DFT results

(211) cubic NZn3Zr3 surface [Fd-3m]; DFT (PBEsol); γ_surf 2.0 J m-2
(001) triclinic LaNi4O12Sb3 surface [P1]; r2SCAN+U+rVV10 (remark: may be polar); γ_surf 1.4 J m-2
Rh3SnB [P4/mbm], (110) surface; r2SCAN meta-GGA; γ_surf 1.8 J m-2
(001) monoclinic BaCuTe2 surface [P2_1/c]; r2SCAN meta-GGA (remark: perhaps lowered by a distortion); γ_surf 0.2 J m-2